Simulation summary

Compound & Symmetry & System & Functional & Remark & Result \\
\hline
alpha-quartz SiO2 & P3221, trigonal & phosphorus incorporated on the silicon sublattice complexed with gallium incorporated on the silicon sublattice, most stable geometry for each charge state & HSEsol & not checked against measurements & minimum principal component of the elastic dipole tensor for q = 0 (positive = expansive) -3.0 eV; second-largest principal component of the elastic dipole tensor for charge state 0 (positive if the defect expands the lattice) -0.6 eV; maximum eigenvalue of the elastic dipole tensor Pij for q = 0 (positive = expansive) 3.7 eV \\
monoclinic HfO2 & - & niobium incorporated on the hafnium sublattice complexed with lutetium incorporated on the hafnium sublattice, most stable geometry for each charge state & HSE06 & not checked against measurements & minimum principal component of the elastic dipole tensor for q = 0 (positive = expansive) -0.5 eV; second-largest principal component of the elastic dipole tensor for charge state 0 (positive if the defect expands the lattice) 1.8 eV; maximum eigenvalue of the elastic dipole tensor Pij for q = 0 (positive = expansive) 3.8 eV \\
beta-Ga2O3 & C2/m, monoclinic & sulfur incorporated on the oxygen sublattice complexed with carbon incorporated on the oxygen sublattice, most stable geometry for each charge state & HSE06 & not checked against measurements & minimum principal component of the elastic dipole tensor for q = 0 (positive = expansive) 8.1 eV; second-largest principal component of the elastic dipole tensor for charge state 0 (positive if the defect expands the lattice) 19.5 eV; maximum eigenvalue of the elastic dipole tensor Pij for q = 0 (positive = expansive) 24.1 eV \\
4H-SiC & - & vanadium incorporated on the silicon sublattice complexed with antisite silicon on the carbon sublattice, most stable geometry for each charge state & DD-r2SCAN & not checked against measurements & P_min (q = +1, EF at VBM), lowest principal value of the elastic dipole tensor Pij (P > 0 for expansion) 7.5 eV; middle eigenvalue of the elastic dipole tensor, charge state +1, EF at the valence band maximum (positive for lattice expansion) 29.3 eV; P_max(q = +1, EF = E_VBM), largest eigenvalue of the elastic dipole tensor (positive = expansion) 29.3 eV \\